DFT results

PBEsol0 gives Ga3 P1 Sb2 in No. 156 (pressurized to 4.5 GPa) (remark: doubtful: the step to a band edge, which was taken from another method's bands, may not hold here) a calculated band gap Eg of 0.4 eV. DFT-PBEsol predicts that Al1 Bi2 Hf1 Tl1 in No. 115 (-2.4% biaxial strain parallel to (100)) has a unit-cell edge length c of 8.750 angstrom, a density of 9.164 g/cm^3, a ⟨dNN⟩ of 2.959 angstrom, a d_min(Bi–first shell) of 2.922 angstrom, a d_max from Bi to its first coordination shell of 3.097 angstrom and an out-of-plane strain normal to (100) of 2.022 %. DFT-PBE predicts that Al2 Lu1 O6 Sc1 in No. 164 has a density of 5.623 g/cm^3, a ⟨dNN⟩ of 1.932 angstrom, a length of lattice vector a of 3.304 angstrom, a unit-cell edge length c of 11.56 angstrom and a mean distance d_avg of the 6 nearest atoms from the Sc site of 2.148 angstrom. hybrid DFT (HSE06) gives Ga1 In1 O6 Sc2 in No. 1 (P1-ordered, unlike-pair fraction 50%) (remark: doubtful: it includes the strain energy of another functional's geometry) an E − E(Cm order, 29% unlike pairs) of -4.929 meV atom⁻¹. HSE06@PBE predicts that Al2 As2 In1 P1 in No. 44 has a calculated band gap Eg of 2.0 eV. HSE06@PBE gives a sheet of Ge3 Se4 Sn1 a calculated band gap Eg of 1.5 eV. TPSS gives C4 Si1 Sn3 in No. 215 a volume per atom of 15 Å^3/atom. DFT (r2SCAN) gives Ag1 Mn3 Na5 O6 in No. 15 a net magnetic moment μ of 0.0 Bohr magnetons per atom. DFT (r2SCAN) predicts that double perovskite Ca2FeReO6 has a net magnetic moment μ of 0.3 Bohr magnetons per atom. In the lab, it shows a saturation moment per atom of 0.22 μB (double perovskite, 4.2 K, at 5 T). r2SCAN+D3(BJ) gives Nb1 Re1 S2 Te2 in No. 31 a density of states within about 0.4 eV of the Fermi energy of 0.316 states/eV per atom. optB86b-vdW predicts that AlB2-type ScB2 (under uniaxial strain of -1.5% in the [1-100] direction) (remark: without LO-TO splitting) has a highest Γ-point phonon frequency of 795 cm⁻¹. DFT (r2SCAN) predicts that NbW2 in I4/mmm has a density of states within about 0.2 eV of the Fermi energy of 0.378 states/eV per atom and an avg. Fermi velocity vF of 8.393 10⁵ m/s.